First-principles data

Formula	Case	Functional	Remark	Work function [eV]
In2Ga4Te5Se	I at the Te position (ITe) (site 3 of 5) in a sheet, 1/15 substitution	TASK	doubtful	3.14